Simulation summary

formula & space group & theory & avg. on-site spring constant k of Cd [N/m] & avg. on-site spring constant k of Te [N/m] & avg. on-site spring constant k of Se [N/m] \\
\hline
Cd2TeSe & #122 & r2SCAN+rVV10 & 82 & 109 & 114 \\